DFT results

gaseous MnF4⁻, quintet, anion of: manganese tetrafluoride
functional: ωB97X-D3(BJ)
Mn-F distance (center to ligand): 1.810 Å
smallest F-Mn-F angle: 94 degrees
largest F-Mn-F angle: 151 degrees